DFT results

diffusion of the pair of substitutional Fe and a vacancy on Ti sites along the Σ13 (510)[001] symmetric tilt grain boundary in rock-salt TiN | RPBE (remark: not checked against measurements) | energy of the defect at the boundary minus that of the same defect in bulk TiN -0.93 eV